HfN (P6_3/mmc, no. 194), neutral Vac_N center, nitrogen-rich, 36 atoms/cell by DFT-PBEsol => defect formation energy 3.83 eV
TiMo2 (P-3m1) by PET-MAD-S 1.6 (machine-learned potential) => E_form -0.17 eV atom⁻¹